DFT results

At the RPBE//rev-vdW-DF2 level, the reaction Rh(MeCp)(chd)* → Rh(MeCp)* + chd* on Rh(111) (chd: 1,3-cyclohexadiene) (remark: the saddle is mainly another motion than the bond's breaking; the reactant is unbound in this method, so this means little) shows a reaction barrier measured from the adsorbed reactant of 1.14 eV.
At the optB88-vdW//rev-vdW-DF2 level, BCl* + * → B* + Cl* on Mo(321), with * a surface site (remark: the same calculation in rev-vdW-DF2 missed its lab check) shows a reaction barrier measured from the adsorbed reactant of 0.02 eV.